crystal  symmetry  functional  states at the Fermi level [per eV per atom]
FeYBN  No. 129  r2SCAN  0.40
Mg16AuAl12  Cm  r2SCAN  0.35
ThY₃Li₄S₈  No. 166  r2SCAN  0.23
NiCu₄Ge₂S₇  No. 5  r2SCAN  0.046